First-principles data

Q: What does r²SCAN+SOC give for Sr4Pd6Zn2Al7Ga (I-42m) (remark: doubtful: it includes the strain energy of another functional's geometry)?
A: The energy relative to the composition-weighted average of Sr2Pd3ZnGa4 and Sr2Pd3ZnAl4 in their P-4m2 forms is 6.589 meV per atom.